With r2SCAN+rVV10, we obtain for the band of the symmetric N-H stretch of hydrogen-bonded NH2 bonded to Si (one mode per cell) at the reacting site after the step N-H* + SiMe3(NMe2) → N-SiMe3* + HNMe2 on NH₂/NH-terminated amorphous Si₃N₄ (4.3 NH₂/nm², 4.3 NH/nm²) (1.2 nm² supercell) (remark: such values missed their lab check in r2SCAN+rVV10; one small patch, and a learned potential made the glass; the product may have lower forms; rough for a hydrogen-bonded group) an anharmonic wavenumber estimated from a Morse potential of 3276 cm-1.
Calculations on an In dangling bond (backed by two P and one O) near the interface of HfO2 on In-terminated InP(001) (1.0 Å into the InP from interface 2, the lower cation-terminated (001) face of InP against HfO2) with HISS (remark: one site in one model; shallow levels aren't counted) yield a stable charge from the valence band maximum to the conduction band minimum of InP of 1 e.
Calculations on the reaction HCO* → CH* + O* on Si-terminated Mo3Si(110) precovered with 11.1 C per nm² (1.35 nm² cell) with rev-vdW-DF2 (remark: this method missed its lab check on clean surfaces' barriers; the surface itself rearranges; the layer rearranges into a lower form than its reference; the layer has a lower arrangement that the search missed; counts from the reactant's rearranged layer; may include a further rebuilding of the surface) yield an energy barrier for the surface reaction from the adsorbed initial state of 0.98 eV.
Calculations on W at the coincidence interface of Ir(111) with Si-terminated 3C-SiC(111) (one solute atom per 0.77 nm², matched at 4:3 surface cells, rotated by 30°, SiC strained by 1.9% and 1.9%) with r2SCAN (remark: this method missed its lab check; an idealized interface, with no sites tried inside the SiC; the conductor would break within itself first; includes a transfer of charge that parted faces wouldn't have) yield a solute-induced change in the work of separation per solute atom in the Rice-Wang model, solute on the SiC side after fracture (negative = embrittling) of 3.78 eV and a shift in the work of separation per unit interface area due to segregation, for cleavage leaving the solute on SiC of 0.79 J m⁻².
Calculations on an O atom (bonded to H and C, and to Ga of the surface; donating an H bond to O) of intact adsorbed EtOH on clean β-Ga₂O₃(010) slab (0.73 nm⁻² coverage) with PBEsol ΔSCF on r2SCAN+rVV10 geometries (remark: its lab check passed, but had no case like this; the surface is metastable, as it has a lower form) yield an O 1s binding energy (referenced to the vacuum level of the adsorbate-free surface, calibrated to one measured line) of 538.78 eV and an O 1s CLS relative to the substrate component of 2.35 eV.
With PBEsol on HSE06 geometries, we obtain for an O vacancy with 2 N in place of 2 O beside it (charge +6; 4.0 Å into the amorphous InGaZnO4 from the interface; nearest its centre are N at 1.0 Å, N at 1.0 Å and O at 2.6 Å) in a stack of a-SiO₂/a-InGaZnO₄ stack (model 2) (remark: atoms' shifts narrowly missed their lab check; one small model of the interface; includes a wider rearrangement of the stack; an unsure alignment; atoms move off their sites; the defect has rebonded away from its first site) a defect-induced initial-state Zn 2p core-level shift for one atom 4.5 Å from the defect center of 1.39 eV.
With PBEsol, we obtain for Cl diffusion in bulk hcp Ru (remark: the same calculation in r2SCAN missed its lab check) an Arrhenius activation energy for diffusion, including any point-defect formation term of 4.08 eV.
With r2SCAN, we obtain for an Au atom inserted into amorphous Si₃N₄ (q = +1, average of the lowest-energy sites of the cells) (remark: a learned potential made the glass; the guest binds to a flaw of the glass in some cells) a Bader charge on the Au atom of 0.29 e and a total magnetization of 0.0 μB.
Calculations on perovskite SrTiO3 with 2 Ca for Sr and 2 Zr for Ti in 8 formula units (one quasi-random cell, stress-free, space group P1) with PBEsol (remark: not checked against measurements) yield a theoretical bandgap energy of 2.48 eV.
With r2SCAN, we obtain for vacancy-mediated Li diffusion in Al1 Mo3 [No. 223] (at a Mo lattice site with a paired Mo vacancy, rich limits bounded by the pure elements or by spontaneously forming vacancies, no competing compounds included) (remark: this method missed its lab check; an upper bound; diffusion in real samples may be far faster) an E_a for diffusion, equilibrium c_v, Mo-rich of 6.02 eV and an E_a for diffusion, equilibrium c_v, Al-rich of 5.67 eV.
Calculations on TS1 of the acid hydrolysis, with H₃O⁺ in aqueous solution, of the Si-Ge bond linking SiH₂(OH) and GeH₃ in a SiGe cluster model (3 further explicit waters, etchant at 1 mol/L, direct path with no adduct; at this point: Si-O forms, Si-Ge breaks and H transfer) with ωB97M-V/SMD//B3LYP-D4 yield a Si–Ge(leaving group) Wiberg bond index of 0.23, a q_IAO(central Si) of 1.31 e, a leaving-germanium IAO charge of -0.36 e and a WBI(Si–O, forming) of 0.66.
Calculations on Sn on the Mg site in Mg1 O1 [No. 225] (charge +1, spin 1/2, about Oh symmetry, nucleus: O with 5 Mg at 2.07 to 2.16 Å and 1 Sn at 2.18 Å, 2.18 Å from the atom with the most spin, mean of 6 alike) with PBEsol on HSE06 geometries (remark: this charge is never the stable one) yield a ¹⁷O isotropic hyperfine coupling constant of -107 MHz, a uniaxial hyperfine constant b of the oxygen-17 nucleus (A∥ = a + 2b) of -12.8 MHz, an e²qQ/h for ¹⁷O of -1.77 MHz and an atomic spin population (Voronoi partitioning) of 0.089 electrons.
Calculations on Sr on the Zr site neighboring Cl on the O site in m-ZrO₂ (charge -2, spin 1/2, on the O site with 3 Zr at a mean 2.09 Å, about C1 symmetry, nucleus: Cl with 2 Zr at 2.45 to 2.49 Å, 2 O at 2.60 to 2.68 Å and 1 Sr at 2.74 Å, part of the defect, 2.49 Å from the atom with the most spin) with DD-PBE0 on HSE06 geometries yield an atomic spin population (Voronoi partitioning) of 0.013 electrons.
Calculations on the dissociation of adsorbed SiH₃N(CH₃)₂ into adsorbed SiH₂N(CH₃)₂ and H on the Ni-covered, Si-terminated NiSi₂(111) surface (15.6 Ni nm⁻²) (1.15 nm² surface supercell) with harmonic transition-state theory on r2SCAN+rVV10//rev-vdW-DF2 (remark: the same calculation in rev-vdW-DF2 missed its lab check on clean surfaces' barriers; may be too fast, as any rise to the separated fragments isn't counted) yield a log10 of the rate constant of the forward reaction in s⁻¹ at 200 °C of 8.5, a log10 of the rate constant of the forward reaction in s⁻¹ at 300 °C of 9.3, a log10 of the rate constant of the forward reaction in s⁻¹ at 400 °C of 9.9 and a log10 of the reaction probability per incident gas molecule at 300 °C of 0.0.
Calculations on a Zn atom (bonded to 4 O; to 5 O without the defect; 2.21 Å from the defect) at an O vacancy holding one H (charge +1; as H on metal; the missing O was bonded to 1 In, 1 Ga and 1 Zn; nearest metals Ga at 1.9 Å, In at 2.2 Å, Zn at 2.2 Å, Ga at 3.4 Å and Ga at 3.6 Å) in amorphous In-Ga-Zn oxide (In:Ga:Zn = 1:4:1) with r2SCAN (remark: not checked against measurements; a learned potential made the glass; without the cell's charged background, about 0.2 eV higher per unit of positive charge; with the core hole its sign may differ) yield an initial-state ΔBE(Zn 1s) vs. the Zn mean in the defect-free film of 0.29 eV and a ΔE_B(Zn 1s, initial state) with respect to the same site in the defect-free cell of 0.39 eV.
With HISS, we obtain for oxygen vacancy in 4:1:1 amorphous In-Ga-Sn oxide (In:Ga:Sn cation ratio) (site-averaged value) (remark: a learned potential made the glass; not checked against measurements) an E_a,min (single vacancy hop, q = +2) of 0.82 eV.